Calculated properties

Q: What does HSE06 give for a vacancy–vacancy defect pair (v$_{Ga}$–v$_{As}$) in zinc-blende GaAs (charge -1, spin 1/2, about Cs symmetry, nucleus: Ga with 4 As at 2.45 to 2.47 Å, 4.07 Å from the atom with the most spin) (remark: this charge is never the stable one; the isotropic part lacks core polarization)?
A: The ⁶⁹Ga A-tensor eigenvalue of least magnitude is 79.9 MHz, the intermediate-magnitude principal value of the ⁶⁹Ga hyperfine tensor is 81.6 MHz and the largest-magnitude principal value of the ⁶⁹Ga hyperfine tensor is 97.2 MHz.

Q: What does scalar-relativistic PBE0 give for the isolated neutral Sb–Pt diatomic system (lowest electronic state found, relative to the separate atoms) (remark: not checked against measurements)?
A: The pair interaction energy at an interatomic distance of 0.9 Å is 505.4 eV, the pair interaction energy at an interatomic distance of 1 Å is 320.2 eV and the pair interaction energy at an interatomic distance of 1.1 Å is 205.6 eV.

Q: What does scalar-relativistic r2SCAN give for the isolated neutral H–K diatomic system (lowest electronic state found, the interaction energy over the bare nuclei's repulsion) (remark: not checked against measurements)?
A: The screening function at an interatomic distance of 1.2 Å is 0.0165, the screening function at an interatomic distance of 1.3 Å is 0.0107, the screening function at an interatomic distance of 1.4 Å is 0.00563, the screening function at an interatomic distance of 1.5 Å is 0.00119, the screening function at an interatomic distance of 1.6 Å is -0.00263 and the screening function at an interatomic distance of 1.8 Å is -0.00851.

Q: What does rev-vdW-DF2 give for the band of the antisymmetric Si-Cl stretch of Cl bonded to Si (2 modes per cell) at the reacting site after the step SiCl2(g) + Cl* → SiCl3* (at a surface Si atom) on Cl-terminated Si(001)-(2×1) (2.4 nm² cell) (remark: the product may have lower forms)?
A: The intensity-weighted mean harmonic frequency is 567 cm-1.

Q: What does PBE0-D3(BJ)/SMD//B3LYP-D4 give for hydrolysis of B(OH)$_{2}$–OB(OH)$_{2}$ (a cluster mimicking B$_{2}$O$_{3}$) at the B–O bond promoted by H$_{3}$PO$_{4}$(aq) (3 further explicit waters, etchant at 1 mol/L, associative path) (remark: this method missed its lab check)?
A: The relative Gibbs energy of the pre-reactive complex (25 °C, separated reactants as zero) is 13.3 kJ mol⁻¹, the activation free energy from the separated reactants to the first transition state (B–O bond formation) at 25 °C is 44.2 kJ mol⁻¹, the ΔG of the adduct intermediate with respect to the separate reactants at 25 °C is 31.6 kJ mol⁻¹, the ΔG‡ of TS2 (B–O scission with 2 H transfers, 25 °C) measured from the separated reactants is 35.1 kJ mol⁻¹ and the ΔG of the product complex vs. separated reactants (25 °C) is 6.8 kJ mol⁻¹.

Task: estimate the HSE06 (relaxed in HSE06) result for a single F-for-O substitution in an amorphous oxide with cation composition In:Ga:Zn = 2:2:1 (mean over sites, Fermi level at the conduction band minimum, against ½F2 and ½O2) (remark: a learned potential made the glass; not checked against measurements; some sites trap no further electrons; some of its traps are shallow in r2SCAN, and may ionise in a larger cell).
Answer: formation energy at charge -1 0.37 eV

Task: estimate the B2GP-PLYP-D3(BJ)//ωB97X-D3(BJ) result for the gas-phase dissociative electron attachment e⁻ + YCl2(OMe) → YCl2 + OCH3⁻ (remark: not checked against measurements).
Answer: thermochemical threshold E$_{th}$(0 K) 3.55 eV

Q: What does rev-vdW-DF2 give for CH$_{2}$CHC* → CHCHC* + H* on the Sc/Si-terminated ScSi(010) surface (lattice constants c < a < b) (remark: not checked against measurements)?
A: The reaction energy for separately adsorbed reactants and products is -0.19 eV.